{"formula": "CaScCuS3", "sg": "Cmcm, orthorhombic", "case": "Y_Sc, 1-in-6 replacement", "xc": "r²SCAN", "substitution energy [eV]": -0.5}